1. MgMn(SeO4)2 (I-4m2): r²SCAN+U conduction-band density-of-states effective mass 0.45 mₑ, conduction band effective density of states Nc at room temperature 7.6e+18 cm⁻³, E(next same-spin CB) − E(lowest CB) 1.22 eV, mh* 6.9 mₑ, hole density-of-states effective mass 6.3 mₑ, valence-band effective DOS at room temperature 4e+20 cm⁻³
2. Ca4Mn2O7 (Cmce, no. 64): r²SCAN+U conduction-band density-of-states effective mass 22 mₑ, conduction band effective density of states Nc at room temperature 2.7e+21 cm⁻³, E(next same-spin CB) − E(lowest CB) 0.00 eV, mh* 1.7 mₑ, hole density-of-states effective mass 4.1 mₑ, valence-band effective DOS at room temperature 2.1e+20 cm⁻³
3. Li2Cr(PO4)2 (Cc, no. 9): r²SCAN+U conduction-band density-of-states effective mass 6.1 mₑ, conduction band effective density of states Nc at room temperature 3.8e+20 cm⁻³, E(next same-spin CB) − E(lowest CB) 0.00 eV, separation between the spin-up and spin-down conduction band minima 2.10 eV, mh* 4.1 mₑ, hole density-of-states effective mass 4.3 mₑ
4. Tl2HgGeTe4 (I-42m, no. 121): r²SCAN+rVV10 conduction-band density-of-states effective mass 0.37 mₑ, conduction band effective density of states Nc at room temperature 5.7e+18 cm⁻³, energy of the next conduction band above the lowest one 1.73 eV, mh* 0.47 mₑ, hole density-of-states effective mass 0.57 mₑ, valence-band effective DOS at room temperature 1.1e+19 cm⁻³
5. La2ZnVO6 (P2_1/c, no. 14): r²SCAN+U conduction-band density-of-states effective mass 11 mₑ, conduction band effective density of states Nc at room temperature 9.7e+20 cm⁻³, E(next same-spin CB) − E(lowest CB) 0.00 eV, mh* 10 mₑ, hole density-of-states effective mass 10 mₑ, valence-band effective DOS at room temperature 8.5e+20 cm⁻³
6. YCuTeS (R-3m): r2SCAN meta-GGA conduction-band density-of-states effective mass 2.4 mₑ, conduction band effective density of states Nc at room temperature 9.2e+19 cm⁻³, energy of the next conduction band above the lowest one 0.41 eV, mh* 0.74 mₑ, hole density-of-states effective mass 2.4 mₑ, valence-band effective DOS at room temperature 9.1e+19 cm⁻³
7. MnBO3 (R-3, no. 148): r²SCAN+U conduction-band density-of-states effective mass 6.2 mₑ, conduction band effective density of states Nc at room temperature 3.8e+20 cm⁻³, E(next same-spin CB) − E(lowest CB) 0.11 eV, separation between the spin-up and spin-down conduction band minima 1.33 eV, mh* 1.4 mₑ, hole density-of-states effective mass 2.5 mₑ
8. Rb2NaSc3F12 (R-3m, no. 166): r2SCAN meta-GGA conduction-band density-of-states effective mass 12 mₑ, conduction band effective density of states Nc at room temperature 1e+21 cm⁻³, energy of the next conduction band above the lowest one 0.00 eV, mh* 7.9 mₑ, hole density-of-states effective mass 15 mₑ, valence-band effective DOS at room temperature 1.4e+21 cm⁻³
9. Na4PuMo4O16 (I4_1/a, no. 88): r2SCAN meta-GGA conduction-band density-of-states effective mass 24 mₑ, conduction band effective density of states Nc at room temperature 2.9e+21 cm⁻³, E(next same-spin CB) − E(lowest CB) 0.04 eV, hole density-of-states effective mass 20 mₑ, valence-band effective DOS at room temperature 2.2e+21 cm⁻³, E(VB) − E(VB−1) in the spin channel of the valence-band maximum 0.05 eV
10. SrMg2MnSe4 (Cmcm, no. 63): r2SCAN meta-GGA conduction-band density-of-states effective mass 1.3 mₑ, conduction band effective density of states Nc at room temperature 3.8e+19 cm⁻³, E(next same-spin CB) − E(lowest CB) 0.03 eV, mh* 1.3 mₑ, hole density-of-states effective mass 1.7 mₑ, valence-band effective DOS at room temperature 5.5e+19 cm⁻³
11. K2MgHfS4 (P2/m): r2SCAN meta-GGA conduction-band density-of-states effective mass 1.3 mₑ, conduction band effective density of states Nc at room temperature 3.7e+19 cm⁻³, energy of the next conduction band above the lowest one 1.43 eV, mh* 1.2 mₑ, hole density-of-states effective mass 3.0 mₑ, valence-band effective DOS at room temperature 1.3e+20 cm⁻³
12. C8H14ClN3O4 (P-1, no. 2): r²SCAN+rVV10 conduction-band density-of-states effective mass 7.6 mₑ, conduction band effective density of states Nc at room temperature 5.3e+20 cm⁻³, energy of the next conduction band above the lowest one 0.05 eV, hole density-of-states effective mass 19 mₑ, valence-band effective DOS at room temperature 2.1e+21 cm⁻³, ΔE(VB1–VB2) 0.09 eV
13. Li2Tl(CO3)(PO4) (P2_1/m, no. 11): r2SCAN meta-GGA conduction-band density-of-states effective mass 0.79 mₑ, conduction band effective density of states Nc at room temperature 1.8e+19 cm⁻³, energy of the next conduction band above the lowest one 0.61 eV, mh* 11 mₑ, hole density-of-states effective mass 11 mₑ, valence-band effective DOS at room temperature 9.5e+20 cm⁻³
14. C16H13ClINO (P-1, no. 2): r²SCAN+rVV10 conduction-band density-of-states effective mass 6.1 mₑ, conduction band effective density of states Nc at room temperature 3.8e+20 cm⁻³, energy of the next conduction band above the lowest one 0.03 eV, mh* 4.8 mₑ, hole density-of-states effective mass 4.3 mₑ, valence-band effective DOS at room temperature 2.3e+20 cm⁻³
15. Cs2KNaH4 (P2/m, no. 10): r2SCAN meta-GGA conduction-band density-of-states effective mass 0.53 mₑ, conduction band effective density of states Nc at room temperature 9.6e+18 cm⁻³, energy of the next conduction band above the lowest one 0.52 eV, mh* 1.4 mₑ, hole density-of-states effective mass 2.8 mₑ, valence-band effective DOS at room temperature 1.2e+20 cm⁻³
16. PbCo2(HPO3)3 (Cm, no. 8): r²SCAN+U conduction-band density-of-states effective mass 13 mₑ, conduction band effective density of states Nc at room temperature 1.2e+21 cm⁻³, E(next same-spin CB) − E(lowest CB) 0.18 eV, mh* 15 mₑ, hole density-of-states effective mass 11 mₑ, valence-band effective DOS at room temperature 8.9e+20 cm⁻³